Within DFT (PBEsol), IrCo2Al intermetallic (Immm) (-1.5% uniaxial strain along [100], other dimensions held) is found to have a mean nearest-neighbor separation of 2.454 angstrom, a shortest Al–neighbor distance in the first coordination shell of 2.446 angstrom and a longest center-to-vertex distance in the Al coordination polyhedron of 2.478 angstrom. Within DFT (PBEsol), a sheet of molybdenum telluride (MoTe2) is found to have a mean nearest-neighbor separation of 2.714 angstrom, a vertical height h between the lowest and highest atoms of 3.617 angstrom, a lattice parameter a of 3.505 angstrom and a mean bond length between the Te site and its 3 nearest neighbours of 2.714 angstrom. Within r2SCAN meta-GGA, a sheet of tin cadmium sulfide (SnCdS2) is found to have a mean nearest-neighbor separation of 2.495 angstrom, a vertical height h between the lowest and highest atoms of 3.121 angstrom, a lattice parameter a of 3.872 angstrom, a b lattice parameter of 11.08 angstrom and a mean bond length between the S site and its 3 nearest neighbours of 2.554 angstrom. Within DFT (PBEsol), B2PN (P-4m2) (-2.4% biaxial strain in the (001) plane, other dimensions held) is found to have a mean nearest-neighbor separation of 1.697 angstrom, a shortest N–neighbor distance in the first coordination shell of 1.641 angstrom and a longest center-to-vertex distance in the N coordination polyhedron of 1.641 angstrom. scandium aluminum indium nitride (Sc3AlIn2N6) (P31m) (on the lattice of Ga3AlIn2N6) was studied in DFT (PBEsol), where its mean nearest-neighbor separation equals 1.947 angstrom and its mean bond length between the Sc site and its 4 nearest neighbours equals 2.015 angstrom. Within DFT (PBE), TiPd5 intermetallic (F-43m) (on the lattice of ZrPd5) is found to have a mean nearest-neighbor separation of 2.751 angstrom and a mean bond length between the Ti site and its 16 nearest neighbours of 3.086 angstrom. Within PBE+D3(BJ), BiSbSe2Te (R3m) (+2% uniaxial strain along [1-100], other dimensions held) is found to have a mean nearest-neighbor separation of 2.946 angstrom, a shortest Sb–neighbor distance in the first coordination shell of 2.835 angstrom and a longest center-to-vertex distance in the Sb coordination polyhedron of 3.000 angstrom. rubidium tin fluoride (Rb2SnF6) (P-3) (+5.4% shear strain between [0001] and [1-100]) was studied in DFT (PBE), where its mean nearest-neighbor separation equals 2.217 angstrom, its shortest Rb–neighbor distance in the first coordination shell equals 2.945 angstrom and its longest center-to-vertex distance in the Rb coordination polyhedron equals 3.289 angstrom. In2PSb (P3m1) (-3.6% biaxial strain in the (10-10) plane, other dimensions held) was studied in DFT (PBEsol), where its mean nearest-neighbor separation equals 2.553 angstrom, its shortest In–neighbor distance in the first coordination shell equals 2.488 angstrom and its longest center-to-vertex distance in the In coordination polyhedron equals 2.734 angstrom. Within DFT (PBE), hafnium zirconium oxide (HfZr3O8) (P-4m2) (+2.25% biaxial strain in the (100) plane, other dimensions held) is found to have a mean nearest-neighbor separation of 2.075 angstrom, a shortest O–neighbor distance in the first coordination shell of 2.061 angstrom and a longest center-to-vertex distance in the O coordination polyhedron of 2.093 angstrom. In4NP2Sb (P-4m2) (+6.75% shear strain between [001] and [100]) was studied in r2SCAN meta-GGA, where its mean nearest-neighbor separation equals 2.468 angstrom, its shortest In–neighbor distance in the first coordination shell equals 2.291 angstrom and its longest center-to-vertex distance in the In coordination polyhedron equals 2.801 angstrom. Within r2SCAN meta-GGA, InAlB2N4 (Pm) (+3% biaxial strain in the (010) plane, other dimensions held) is found to have a mean nearest-neighbor separation of 1.640 angstrom, a shortest B–neighbor distance in the first coordination shell of 1.482 angstrom and a longest center-to-vertex distance in the B coordination polyhedron of 1.550 angstrom. Within DFT (PBE), BaTiS2H2 (Pmm2) (on the lattice of BaTiSe2H2) is found to have a mean nearest-neighbor separation of 2.248 angstrom and an avg. 1NN shell distance (S site) of 2.795 angstrom. Within DFT (PBEsol), LaAlPAs (P3m1) (on the lattice of InAlPAs) is found to have a mean nearest-neighbor separation of 2.442 angstrom and a mean bond length between the La site and its 4 nearest neighbours of 2.727 angstrom. A sheet of SbAsN2 (+2.25% biaxial strain in its plane) was studied in DFT (PBE), where its mean nearest-neighbor separation equals 1.964 angstrom, its vertical height h between the lowest and highest atoms equals 2.437 angstrom, its shortest As–neighbor distance in the first coordination shell equals 1.913 angstrom and its longest center-to-vertex distance in the As coordination polyhedron equals 1.948 angstrom. Within DFT (PBEsol), hafnium titanium germanide (HfTiGe2) (Pmma) (-3.6% uniaxial strain along [001], other dimensions held) is found to have a mean nearest-neighbor separation of 2.675 angstrom, a shortest Ti–neighbor distance in the first coordination shell of 2.675 angstrom and a longest center-to-vertex distance in the Ti coordination polyhedron of 2.990 angstrom. Mo4S3 (R-3m) (on the lattice of Mo4Se3) was studied in PBE+D3(BJ), where its mean nearest-neighbor separation equals 2.436 angstrom and its avg. 1NN shell distance (S site) equals 2.503 angstrom. Within DFT (PBEsol), tantalum tungsten titanium carbide (TaWTi6C8) (P2/m) (-2.25% uniaxial strain along [010], other dimensions held) is found to have a mean nearest-neighbor separation of 2.131 angstrom, a shortest C–neighbor distance in the first coordination shell of 2.117 angstrom and a longest center-to-vertex distance in the C coordination polyhedron of 2.185 angstrom. Within DFT (PBEsol), Mg2H2GeO5 (Imm2) (+1.5% shear strain between [010] and [001]) is found to have a mean nearest-neighbor separation of 1.523 angstrom, a shortest Ge–neighbor distance in the first coordination shell of 1.742 angstrom and a longest center-to-vertex distance in the Ge coordination polyhedron of 1.788 angstrom. lithium titanium tungsten oxide (Li2TiWO6) (R3) (+2.4% uniaxial strain along [0001], other dimensions held) was studied in DFT (PBE), where its mean nearest-neighbor separation equals 1.892 angstrom, its shortest O–neighbor distance in the first coordination shell equals 1.839 angstrom and its longest center-to-vertex distance in the O coordination polyhedron equals 2.274 angstrom. Within DFT (PBE), copper gallium sulfide (CuGaS2) (I-42d) (on the lattice of CuGaSe2) is found to have a mean nearest-neighbor separation of 2.445 angstrom and a mean bond length between the S site and its 4 nearest neighbours of 2.452 angstrom. A sheet of cadmium selenide (CdSe) was studied in DFT (PBE), where its mean nearest-neighbor separation equals 2.571 angstrom, its vertical height h between the lowest and highest atoms equals 0.297 angstrom, its lattice parameter a equals 4.424 angstrom and its mean bond length between the Cd site and its 3 nearest neighbours equals 2.571 angstrom. yttrium scandium gallium nitride (YScGaN3) (Imm2) (on the lattice of YScInN3) was studied in DFT-LDA, where its mean nearest-neighbor separation equals 2.207 angstrom and its mean bond length between the Ga site and its 6 nearest neighbours equals 2.306 angstrom. defect chalcopyrite CdIn2Te4 (I-4) (+1.6% uniaxial strain along [001], other dimensions held) was studied in DFT (PBEsol), where its mean nearest-neighbor separation equals 2.815 angstrom, its shortest Cd–neighbor distance in the first coordination shell equals 2.828 angstrom and its longest center-to-vertex distance in the Cd coordination polyhedron equals 2.828 angstrom. palladium platinum cobalt oxide (Pd2PtCo3O6) (C2/m) (+1.5% biaxial strain in the (010) plane, other dimensions held) was studied in DFT (PBEsol), where its mean nearest-neighbor separation equals 1.928 angstrom, its shortest Co–neighbor distance in the first coordination shell equals 1.894 angstrom and its longest center-to-vertex distance in the Co coordination polyhedron equals 1.918 angstrom. lanthanum tantalum oxide (LaTaO4) (C2/c) (on the lattice of YTaO4) was studied in DFT (PBE), where its mean nearest-neighbor separation equals 1.965 angstrom and its mean bond length between the La site and its 8 nearest neighbours equals 2.412 angstrom. AlPO4 (I-4) was studied in DFT (PBEsol) (remark: doubtful), where its mean nearest-neighbor separation equals 1.568 angstrom. HAlO2 (Pa-3) (+2.4% uniaxial strain along [001], other dimensions held) was studied in r2SCAN meta-GGA, where its mean nearest-neighbor separation equals 1.375 angstrom, its shortest O–neighbor distance in the first coordination shell equals 1.184 angstrom and its longest center-to-vertex distance in the O coordination polyhedron equals 1.184 angstrom. Within DFT (PBEsol), Pd3In2CuSn2 intermetallic (Pmm2) (on the lattice of Pd3Ag2CuSn2) is found to have a mean nearest-neighbor separation of 2.710 angstrom and a mean bond length between the In site and its 12 nearest neighbours of 2.843 angstrom. Within DFT (PBEsol), chromium molybdenum nitride (CrMoN2) (R-3m) (on the lattice of TiMoN2) is found to have a mean nearest-neighbor separation of 2.095 angstrom and a mean bond length between the Cr site and its 6 nearest neighbours of 2.066 angstrom. GaB5N5P (P3m1) (+2.4% biaxial strain in the (0001) plane, other dimensions held) was studied in DFT (PBE), where its mean nearest-neighbor separation equals 1.636 angstrom, its shortest P–neighbor distance in the first coordination shell equals 1.836 angstrom and its longest center-to-vertex distance in the P coordination polyhedron equals 1.980 angstrom. Within DFT (PBE), iron nickel boride (FeNiB2) (I-4m2) (-3.6% biaxial strain in the (001) plane, other dimensions held) is found to have a mean nearest-neighbor separation of 1.925 angstrom, a shortest Ni–neighbor distance in the first coordination shell of 2.090 angstrom and a longest center-to-vertex distance in the Ni coordination polyhedron of 2.177 angstrom.